Computed values

Task: estimate the LDA result for a (010)-oriented surface of CaF2 (calcium fluoride) in Pnma (5.3 Å thick film).
Answer: E_vac − E_CBM 1.43 eV

Task: estimate the PBEsol result for a (100)-oriented surface of Cd4HgTe5 in Imm2 (6.9 Å thick film).
Answer: E_vac − E_CBM 3.85 eV

Task: estimate the PBEsol result for a (101)-oriented surface of t-hafnium dioxide (11.7 Å thick film).
Answer: E_vac − E_CBM 2.66 eV
Experiment gives HfO2 (phase not stated) an electron affinity of 2.5 eV.

Task: estimate the PBE result for a two-dimensional crystal of Hf3TiSSe7 in Cm (2-layer-thick film).
Answer: E_vac − E_CBM 5.23 eV

Task: estimate the PBE result for a (11-20)-oriented surface of hexagonal indium(III) nitride (7.2 Å thick film).
Answer: E_vac − E_CBM 4.82 eV
As measured, InN (P63mc) has an electron affinity of 5.8 eV (approximate).

Task: estimate the LDA result for the (110) surface of Na2S in Fm-3m (20.3 Å film).
Answer: E_vac − E_CBM 2.60 eV

Task: estimate the LDA result for the (11-20) surface of MgCd2SeTe2 in P3m1 (4.5 Å film).
Answer: E_vac − E_CBM 3.71 eV

Task: estimate the r2SCAN+D4 result for a sheet of β-GaSe in P63/mmc (2 layers).
Answer: E_vac − E_CBM 3.74 eV
Measurements on GaSe (phase not stated) find an electron affinity of 3.35 eV.

Q: What does HSEsol give for a (11-20)-oriented surface of Al2PAs in R3m (15.8 Å thick film)?
A: The E_vac − E_CBM is 4.30 eV.

Task: estimate the PBE+D3(BJ) result for a (001)-oriented surface of alpha-tellurium dioxide (7.4 Å thick film).
Answer: E_vac − E_CBM 3.59 eV

Task: estimate the PBEsol result for a (010)-oriented surface of CaZn3O4 in Amm2 (11.8 Å thick film).
Answer: E_vac − E_CBM 4.05 eV

Task: estimate the PBE+D3(BJ) result for a two-dimensional crystal of Bi2Te3 (bismuth(III) telluride) in R-3m (3-layer-thick film).
Answer: E_vac − E_CBM 4.44 eV
As measured, Bi2Te3 (R-3m) has an electron affinity of 5.2 eV.